[DFT (r2SCAN)] Hf4PdCu [Cmmm, orthorhombic], neutral Cu vacancy defect, cell size N_atoms = 36: mean outward relaxation of the nearest neighbours around the defect = -0.004 Å, largest displacement of a host atom = 0.047 Å
[DFT (r2SCAN)] Y6RuSb2 [P-62m, hexagonal], neutral Y vacancy defect (11-fold site), cell size N_atoms = 27: mean outward relaxation of the nearest neighbours around the defect = -0.021 Å, largest displacement of a host atom = 0.450 Å
[DFT (PBEsol)] ordered Na0.5Li0.5SnBr3 [R3, rhombohedral], neutral Br vacancy defect (site 2 of 2), cell size N_atoms = 30: mean outward relaxation of the nearest neighbours around the defect = -0.194 Å, largest displacement of a host atom = 0.830 Å
[DFT (r2SCAN)] ordered Zr0.75Ti0.25Sb0.5As0.5 [P3m1, trigonal], neutral Ti-on-Sb antisite (next to 3 Ti and 3 Zr), cell size N_atoms = 32: mean outward relaxation of the nearest neighbours around the defect = 0.116 Å, largest displacement of a host atom = 0.336 Å
[DFT (r2SCAN)] ordered TiTa0.5Nb0.5C2 [R-3m, rhombohedral], neutral Ta vacancy defect, cell size N_atoms = 32: mean outward relaxation of the nearest neighbours around the defect = 0.064 Å, largest displacement of a host atom = 0.075 Å
[DFT (r2SCAN)] ordered Hg0.875Zn0.125Te [Amm2, orthorhombic], neutral Te vacancy defect (site 4 of 5), cell size N_atoms = 32: mean outward relaxation of the nearest neighbours around the defect = -0.439 Å, largest displacement of a host atom = 3.248 Å
[DFT (r2SCAN)] ordered In0.25Al0.75BAs2 [Cm, monoclinic], neutral Al-on-As antisite (site 1 of 8), cell size N_atoms = 48: mean outward relaxation of the nearest neighbours around the defect = 0.002 Å, largest displacement of a host atom = 0.660 Å
[DFT (r2SCAN)] SrAuAs [P-6m2, hexagonal], neutral Au-on-As antisite, cell size N_atoms = 24: mean outward relaxation of the nearest neighbours around the defect = 0.141 Å, largest displacement of a host atom = 0.141 Å
[DFT (r2SCAN)] ordered CdS0.5Se0.5 [P3m1, trigonal], neutral S vacancy defect (site 1 of 2), cell size N_atoms = 32: mean outward relaxation of the nearest neighbours around the defect = -0.281 Å, largest displacement of a host atom = 0.780 Å
[DFT (r2SCAN)] In2PSb [P-3m1], neutral P vacancy (site 1 of 2), 36-atom cell: mean outward relaxation of the nearest neighbours around the defect = 0.187 Å, largest displacement of a host atom = 0.222 Å
[DFT (r2SCAN)] Mg6Sn5Bi [C2/m, monoclinic], neutral Mg vacancy defect (next to 2 Bi, 4 Mg and 6 Sn), cell size N_atoms = 24: mean outward relaxation of the nearest neighbours around the defect = -0.040 Å, largest displacement of a host atom = 0.103 Å
[DFT (r2SCAN)] AgZnGaSe3 [Cm, monoclinic], neutral Se-on-Ag antisite, cell size N_atoms = 36: mean outward relaxation of the nearest neighbours around the defect = 0.164 Å, largest displacement of a host atom = 0.445 Å
[DFT (r2SCAN)] MgCd3ZnTe5 [Cm], neutral Te vacancy (next to 3 Cd and 1 Mg), 30-atom cell: mean outward relaxation of the nearest neighbours around the defect = -0.289 Å, largest displacement of a host atom = 0.856 Å
[DFT (r2SCAN)] InCuFe2Se4 [I-42m], neutral Fe vacancy, 32-atom cell: mean outward relaxation of the nearest neighbours around the defect = -0.078 Å, largest displacement of a host atom = 0.109 Å
[r2SCAN+D3(BJ)] TiPt4S3Se7 [P3m1, trigonal], neutral Se-on-S antisite (site 3 of 3), cell size N_atoms = 45: mean outward relaxation of the nearest neighbours around the defect = 0.044 Å, largest displacement of a host atom = 0.057 Å
[DFT (PBEsol)] FrOsF6 [R-3, rhombohedral], neutral F vacancy defect, cell size N_atoms = 24: mean outward relaxation of the nearest neighbours around the defect = -0.039 Å, largest displacement of a host atom = 0.202 Å
[DFT (r2SCAN)] VHfTaC3 [P3m1], neutral Hf vacancy, 24-atom cell: mean outward relaxation of the nearest neighbours around the defect = 0.039 Å, largest displacement of a host atom = 0.153 Å
[DFT (r2SCAN)] Zr3Co2Ga4 [P-6], neutral Ga-on-Co antisite (next to 3 Ga and 6 Zr), 27-atom cell: mean outward relaxation of the nearest neighbours around the defect = 0.084 Å, largest displacement of a host atom = 0.113 Å
[DFT (r2SCAN)] Sr3GeN3 [R-3, rhombohedral], neutral Sr vacancy defect, cell size N_atoms = 28: mean outward relaxation of the nearest neighbours around the defect = 0.217 Å, largest displacement of a host atom = 0.629 Å
[DFT (PBEsol)] Pb2AlTaO6 [R-3], neutral Ta-on-Pb antisite, 40-atom cell: mean outward relaxation of the nearest neighbours around the defect = -0.083 Å, largest displacement of a host atom = 0.552 Å
[DFT (r2SCAN)] Sr2Ir3PtGa4 [P-4m2, tetragonal], neutral Pt-on-Ga antisite (site 1 of 3), cell size N_atoms = 30: mean outward relaxation of the nearest neighbours around the defect = 0.088 Å, largest displacement of a host atom = 0.089 Å
[DFT (r2SCAN)] Pd5Au2Sb [C2/m, monoclinic], neutral Au-on-Pd antisite (next to 4 Au, 6 Pd and 2 Sb), cell size N_atoms = 32: mean outward relaxation of the nearest neighbours around the defect = 0.012 Å, largest displacement of a host atom = 0.175 Å
[DFT (PBEsol)] Pd4Ni5 [I4/mmm, tetragonal], neutral Ni vacancy defect (next to 8 Ni and 4 Pd), cell size N_atoms = 27: mean outward relaxation of the nearest neighbours around the defect = -0.042 Å, largest displacement of a host atom = 0.289 Å
[DFT (r2SCAN)] vanadium(III) oxyfluoride [P41212, tetragonal], neutral F vacancy defect, cell size N_atoms = 24: mean outward relaxation of the nearest neighbours around the defect = 0.005 Å, largest displacement of a host atom = 0.099 Å
[DFT (r2SCAN)] silicon carbide [Imm2, orthorhombic], neutral Si-on-C antisite (site 3 of 3), cell size N_atoms = 30: mean outward relaxation of the nearest neighbours around the defect = 0.288 Å, largest displacement of a host atom = 0.518 Å
[DFT (r2SCAN)] YCu3O4 [Pm-3n], neutral Y vacancy, 32-atom cell: mean outward relaxation of the nearest neighbours around the defect = 0.118 Å, largest displacement of a host atom = 0.118 Å
[DFT (r2SCAN)] Ti6Ir7Al16 [Fm-3m, cubic], neutral Al-on-Ti antisite, cell size N_atoms = 29: mean outward relaxation of the nearest neighbours around the defect = 0.003 Å, largest displacement of a host atom = 0.490 Å
[r2SCAN+D3(BJ)] In2Ga2Se3Te [Cm], neutral Se-on-Te antisite, 48-atom cell: mean outward relaxation of the nearest neighbours around the defect = -0.068 Å, largest displacement of a host atom = 0.087 Å
[DFT (r2SCAN)] K3SiF7 [P4/mbm, tetragonal], neutral F vacancy defect (3-fold site), cell size N_atoms = 44: mean outward relaxation of the nearest neighbours around the defect = -0.111 Å, largest displacement of a host atom = 0.111 Å
[DFT (r2SCAN)] HfMoN [P3m1, trigonal], neutral N vacancy defect, cell size N_atoms = 27: mean outward relaxation of the nearest neighbours around the defect = 0.094 Å, largest displacement of a host atom = 0.179 Å
[DFT (r2SCAN)] Pd5Au2Zn2 [C2/m, monoclinic], neutral Zn vacancy defect, cell size N_atoms = 36: mean outward relaxation of the nearest neighbours around the defect = -0.024 Å, largest displacement of a host atom = 0.088 Å
[hybrid DFT (HSE06)] HgZn2SSe2 [P3m1, trigonal], neutral S-on-Se antisite (next to 3 Hg and 1 Zn), cell size N_atoms = 24: mean outward relaxation of the nearest neighbours around the defect = -0.079 Å, largest displacement of a host atom = 0.108 Å